1. theta-aluminum(III) oxide, Ga–H defect pair (Ga_Al–Hᵢ), charge 0, spin 1/2, on the Al site with 4 O at a mean 1.77 Å, about C1 symmetry, nucleus: O with 1 H at 1.49 Å and 3 Al at 1.79 to 1.93 Å, 1.49 Å from the atom with the most spin: HSE06 (remark: this charge is never the stable one) local p-channel spin population (PAW-sphere projection) 0.153 electrons